[TASK] orthorhombic YCoSi2 [Cmcm] (remark: not checked against measurements): S_F, summed over both spins = 24.0 Å⁻², average Fermi velocity = 6.12 ×10⁵ m/s, electronic density of states at the Fermi energy, N(E_F) = 0.403 states/(eV atom)